Calculated properties

formula  space group  system  method  E_strain [meV per atom]  mean biaxial stress (tension positive) [GPa]
Cd5 Hg2 Te7  R3m, no. 160  -1.5% (0001) biaxial strain  PET-MAD-S 1.6 (machine-learned potential)  2.969  -0.966